Simulation summary

r2SCAN with HSE06 band edges gives H in an interstitial position in triclinic Ba₂Na₂O₂S₄U (P1̄) (at the chemical potential limit most favorable to the defect) a formation energy with the Fermi level at midgap of 0.73 eV.
r2SCAN+rVV10 with HSE06 band edges gives Se-site N in rhombohedral InSe (Wyckoff 3a (0, 0, 0.28), at the chemical potential limit that most favors the defect) a formation energy with the Fermi level at midgap of 2.31 eV.
r2SCAN+rVV10 with HSE06 band edges gives a S vacancy defect in hexagonal MoS₂Se₂W (P6̄m2) (at the chemical potential limit most favorable to the defect) (remark: further charges may be stable) a formation energy with the Fermi level at midgap of 2.27 eV.
r2SCAN+rVV10 with HSE06 band edges predicts that Si on Al's site in In3AlSb4 (P-43m) (in the growth that favours it most) has a formation energy with the Fermi level at midgap of 0.73 eV.
r2SCAN with HSE06 band edges predicts that a Sc vacancy defect in orthorhombic S₄Sc₂Sr (Pnma) (Wyckoff 4c, x = 0.06, y = 0.25, z = 0.39, in the chemical potential limit that most favors the defect) (remark: further charges may be stable) has a formation energy with the Fermi level at midgap of 1.95 eV.
r2SCAN with HSE06 band edges predicts that interstitial F in cubic F₁₀KY₃ (at the chemical potential limit most favorable to the defect) has a formation energy with the Fermi level at midgap of -1.52 eV.
r2SCAN+rVV10 with HSE06 band edges gives W-site Co in 2H-Se₂W (at the chemical potential limit most favorable to the defect) a formation energy with the Fermi level at midgap of 2.37 eV.
r2SCAN+rVV10 with HSE06 band edges gives Se-site O in monoclinic As₂Se₃ (crystallographic site 4e at (0.13, 0.62, 0.6), synthesis conditions most favoring the defect) a formation energy with the Fermi level at midgap of 0.37 eV.
r2SCAN with HSE06 band edges predicts that a Zn vacancy defect in stannite Cu₂S₄SnZn (at the chemical potential limit most favorable to the defect) (remark: further charges may be stable) has a formation energy with the Fermi level at midgap of 1.35 eV.
r2SCAN with HSE06 band edges predicts that Ca-site Li in hexagonal Ca₂CuP₃Zn₂ (P6₃/mmc) (at the chemical potential limit most favorable to the defect) has a formation energy with the Fermi level at midgap of -0.18 eV.
r2SCAN with HSE06 band edges predicts that Sb on Si's site in Ba2AgSi3 (Fddd) (site 16f at 0.12 0.47 0.12, in the growth that favours it most) has a formation energy with the Fermi level at midgap of 0.70 eV.
r2SCAN with HSE06 band edges predicts that Ga-site Zn in β-Ga₂Se₃ (Cc) (Wyckoff 4a (0, 0.09, 0), at the chemical potential limit that most favors the defect) (remark: further charges may be stable) has a formation energy with the Fermi level at midgap of 0.26 eV.